{"compound": "Li13P4N10Br3", "space_group": "Fm-3m", "system": "(110) surface", "method": "r2SCAN", "surface energy per unit area [J/m2]": 0.89}
{"compound": "Zn8PbGe3Si4P16", "space_group": "I-4", "system": "(001) surface", "method": "r2SCAN", "surface energy per unit area [J/m2]": 0.99}
{"compound": "orthorhombic MnCrSeO6(001) surface", "space_group": "P21212, orthorhombic", "method": "r²SCAN+U+rVV10", "surface energy per unit area [J/m2]": 0.21}
{"compound": "rhombohedral intermetallic Zr2Zn3Ga(02-21) surface", "space_group": "R-3m, rhombohedral", "method": "r2SCAN", "surface energy per unit area [J/m2]": 1.72}
{"compound": "Pr2Sn2O7", "space_group": "Fd-3m", "system": "(331) surface", "method": "r2SCAN", "remark": "may be polar", "surface energy per unit area [J/m2]": 1.55}
{"compound": "K2Zn3S4", "space_group": "Ibam", "system": "(011) surface", "method": "r²SCAN+rVV10", "surface energy per unit area [J/m2]": 0.54}
{"compound": "bismuth-II(11-1) surface", "measured": "Bi (phase not stated): mean surface energy 0.55 J/m² (523 K)", "method": "r²SCAN+rVV10", "remark": "perhaps lowered by a distortion", "surface energy per unit area [J/m2]": 0.42}
{"compound": "rhombohedral Mg2TeSe(01-18) surface", "space_group": "R3m, rhombohedral", "method": "r2SCAN", "surface energy per unit area [J/m2]": 0.42}
{"compound": "rhombohedral BaCu4As2 (barium copper arsenide)", "space_group": "R-3m, rhombohedral", "system": "(10-17) facet", "method": "PBEsol", "surface energy per unit area [J/m2]": 0.85}
{"compound": "tetragonal Mg2Cd3Se5 (magnesium cadmium selenide)", "space_group": "I-4m2, tetragonal", "system": "(001) facet", "method": "r2SCAN", "surface energy per unit area [J/m2]": 0.50}
{"compound": "Sc4SnO", "space_group": "C2/c", "system": "(311) surface", "method": "r2SCAN", "remark": "perhaps lowered by a distortion", "surface energy per unit area [J/m2]": 1.29}
{"compound": "hexagonal Ru7B3 (ruthenium boride)", "space_group": "P63mc, hexagonal", "system": "(10-12) facet", "method": "PBEsol", "surface energy per unit area [J/m2]": 2.97}
{"compound": "cubic Zr4Pt2C (zirconium platinum carbide)", "space_group": "Fd-3m, cubic", "system": "(100) facet", "method": "r2SCAN", "surface energy per unit area [J/m2]": 2.16}
{"compound": "HfCo2B2", "space_group": "I4/mmm", "system": "(112) surface, no spin", "method": "r2SCAN", "surface energy per unit area [J/m2]": 2.90}
{"compound": "monoclinic Bi4As3Se(011) surface", "space_group": "Pm, monoclinic", "method": "r²SCAN+rVV10", "surface energy per unit area [J/m2]": 0.44}
{"compound": "hexagonal intermetallic Er3Pd2CuIn3(20-21) surface", "space_group": "P-62m, hexagonal", "method": "r2SCAN", "surface energy per unit area [J/m2]": 1.24}
{"compound": "tetragonal copper(II) gallate (CuGa2O4)", "space_group": "I41/amd, tetragonal", "system": "(110) facet", "method": "r²SCAN+rVV10", "remark": "may be polar", "surface energy per unit area [J/m2]": 1.53}
{"compound": "rhombohedral MnBe2Si (manganese beryllium silicide)", "space_group": "R3m, rhombohedral", "system": "(11-26) facet", "method": "PBEsol", "surface energy per unit area [J/m2]": 2.02}
{"compound": "Rb3(SH)S", "space_group": "P21/c", "system": "(130) surface", "method": "r²SCAN+rVV10", "surface energy per unit area [J/m2]": 0.27}
{"compound": "orthorhombic ThTaGe2 (thorium tantalum germanide)", "space_group": "Pnma, orthorhombic", "system": "(110) facet", "method": "r²SCAN+rVV10", "surface energy per unit area [J/m2]": 1.56}
{"compound": "CsInF3", "space_group": "Fm-3m", "system": "(111) surface", "method": "r2SCAN", "surface energy per unit area [J/m2]": 0.10}
{"compound": "cubic Ga7AlSb8 (gallium aluminum antimonide)", "space_group": "F-43m, cubic", "system": "(100) facet", "method": "r²SCAN+rVV10", "surface energy per unit area [J/m2]": 0.87}
{"compound": "rhombohedral Zr4CuC2N(01-15) surface", "space_group": "R-3m, rhombohedral", "method": "r2SCAN", "remark": "perhaps lowered by a distortion", "surface energy per unit area [J/m2]": 1.67}
{"compound": "tetragonal intermetallic Sc4AgCd3(214) surface", "space_group": "P4/mmm, tetragonal", "method": "r2SCAN", "remark": "perhaps lowered by a distortion", "surface energy per unit area [J/m2]": 1.31}
{"compound": "rhombohedral intermetallic La2IrCu3(10-14) surface", "space_group": "R-3m, rhombohedral", "method": "r2SCAN", "surface energy per unit area [J/m2]": 0.96}
{"compound": "triclinic BiSb7F40(1-11) surface", "space_group": "P-1, triclinic", "method": "r²SCAN+rVV10", "surface energy per unit area [J/m2]": 0.14}
{"compound": "cubic intermetallic Co2RuSn(331) surface", "space_group": "Fm-3m, cubic", "method": "r2SCAN", "surface energy per unit area [J/m2]": 1.55}
{"compound": "tetragonal Bi31FeO32Se16(101) surface", "space_group": "P4mm, tetragonal", "method": "r2SCAN", "remark": "perhaps lowered by a distortion", "surface energy per unit area [J/m2]": 0.50}
{"compound": "orthorhombic intermetallic IrZnIn(101) surface", "space_group": "Pnma, orthorhombic", "method": "r2SCAN", "surface energy per unit area [J/m2]": 1.15}
{"compound": "Pd13B2", "space_group": "P-1", "system": "(03-2) surface", "method": "RPBE", "surface energy per unit area [J/m2]": 1.26}
{"compound": "Mg16Ga8SbP7N32", "space_group": "Cm", "system": "(20-1) surface", "method": "r2SCAN", "remark": "may be polar", "surface energy per unit area [J/m2]": 2.19}
{"compound": "La4CoO8", "space_group": "Cmmm", "system": "(112) surface", "method": "r2SCAN", "surface energy per unit area [J/m2]": 0.85}